Q: What does DFT (PBEsol) give for the (001) surface plane of Fe$_3$Ni$_2$ [#71] (t$_{film}$ = 19.7 Å)?
A: The computed band-gap energy is 0.00 eV.

Q: What does PW91 give for Cu$_2$NiSn [#59]?
A: The computed band-gap energy is 0.00 eV.

Q: What does rSCAN give for TeS$_2$ [#5]?
A: The computed band-gap energy is 1.13 eV.

Task: estimate the r2SCAN meta-GGA result for CdMgSTe [#156].
Answer: computed band-gap energy 1.04 eV